Crystal, Symmetry, System, Functional, Remark, Ionization potential [eV], experiment
Dy4B4O11F2, C2/c, "(20-1)-oriented surface, terminated by BO (out of BOF) over F (out of BOF), O, O, O, B, DyO, Dy2O, DyO, B, O, O, O, BOF, BOF and O, from the bulk band edges", HSE06, 4f levels left out, 7.9, -
MgGeSb2, I-42d, "(001)-oriented surface, terminated by half a plane of Sb over MgGe, from the bulk band edges", r2SCAN+rVV10, -, 4.9, -
thenardite-type Cd2SiO4, -, "(111)-oriented surface, terminated by Cd over O, from the bulk band edges", r²SCAN, -, 5.6, -
AgOCN, P21/m, "(001)-oriented surface, terminated by O over C and N, from the bulk band edges", r2SCAN+rVV10, -, 7.7, -
MgCdO2, R-3m, "(01-12) surface, ending in O over MgCd, from the bulk band edges", r²SCAN, -, 7.8, -
Cu3PSe2S2, Pmn21, "(100)-oriented surface, terminated by CuPSe2 over S, from the bulk band edges", r²SCAN, -, 5.6, -
C2H2AgClN2S2, P212121, "(010) surface, ending in H (out of NH) over Cl, S, AgC, N (out of NH) and C, from the bulk band edges", HSE06, -, 6.2, -
Zn2SiO4-IV, -, "(011)-oriented surface, terminated by SiO over O, from the bulk band edges", r²SCAN, -, 7.5, -
ZnWO4, P2/c, "(011) surface, ending in O over Zn, from the bulk band edges", HSE06, -, 7.8, -
Sr(SCN)2, C2/c, "(111)-oriented surface, terminated by S over C, from the bulk band edges", HSE06, -, 7.2, -
HoFeO3 perovskite, -, "(001)-oriented surface, terminated by O over 2 O and Ho, from the bulk band edges", r2SCAN+U, 4f levels left out, 5.5, -
CdGeP2 chalcopyrite, -, "(001)-oriented surface, terminated by half a plane of P over CdGe, from the bulk band edges", HSE06, -, 5.7, -
hexagonal diamond Si, -, "(0001)-oriented surface, terminated by Si over Si, from the bulk band edges", HSE06, -, 4.9, "Si (phase not stated): ionisation energy = 5.15 eV (single crystal, cleaved surface, high-resistivity range, photoelectric threshold)"
TmFeO3, Pnma, "(001)-oriented surface, terminated by 2 O over O, from the bulk band edges", r2SCAN+U, 4f levels left out, 6.0, -
Pb2CoWO6, C2/m, "(10-1) surface, ending in 2 O over O, from the bulk band edges", r2SCAN+U, -, 5.9, -
AgFeV2O7, P-1, "(010) surface, ending in O over AgFeO2, O and O, from the bulk band edges", r2SCAN+U, -, 6.3, -
BaZr(BO3)2, R-3c, "(10-14)-oriented surface, terminated by O over B, O, O and BaZr, from the bulk band edges", r²SCAN, -, 7.2, -
BaCaGeS4, P21/m, "(001)-oriented surface, terminated by Ba over S, from the bulk band edges", r2SCAN+rVV10, -, 3.6, -
C7H7NO5U, P-1, "(001)-oriented surface, terminated by 2 H over H, from the bulk band edges", r2SCAN+rVV10, -, 6.0, -
Na3ScF6, P21/c, "(001) surface, ending in NaF over F, from the bulk band edges", HSE06, -, 9.3, -
beta-NiC2O4, -, "(011)-oriented surface, terminated by O over O and C, from the bulk band edges", HSE06, -, 9.1, -
scheelite-type YVO4, -, "(112)-oriented surface, terminated by O over O, from the bulk band edges", HSE06, -, 8.3, -
Sr6ZrO8, Fm-3m, "(100) surface, ending in O over Sr4O2, from the bulk band edges", HSE06, -, 4.9, -
Ba2Sc2O5, C2/c, "(10-1) surface, ending in Ba over 2 O, from the bulk band edges", HSE06, -, 4.3, -
Ca7NbSi2N9, P21/m, "(010)-oriented surface, terminated by Ca over 2 Ca, from the bulk band edges", r²SCAN, -, 2.7, -
AgInTeS, Cc, "(11-1)-oriented surface, terminated by Ag over S, from the bulk band edges", r2SCAN+rVV10, -, 5.7, -
HfZrO4, Cmmm, "(110) surface, ending in O over Zr, from the bulk band edges", HSE06, -, 8.6, -
MgV2O6, C2/c, "(100)-oriented surface, terminated by O over O, V and O, from the bulk band edges", HSE06, -, 10.5, -
RuIn3, P42/mnm, "(100)-oriented surface, terminated by half a plane of In over RuIn2, from the bulk band edges", r²SCAN, -, 4.2, -
zircon-type ScVO4, I41/amd, "(101)-oriented surface, terminated by Sc over 2 O, from the bulk band edges", HSE06, -, 7.6, -
FePdTeO6, P42nm, "(100)-oriented surface, terminated by O over 2 O, from the bulk band edges", r²SCAN, -, 7.0, -
Hf7ZrO16, P1, "(001)-oriented surface, terminated by 2 O over 2 O and HfZr, from the bulk band edges", r²SCAN, -, 8.0, -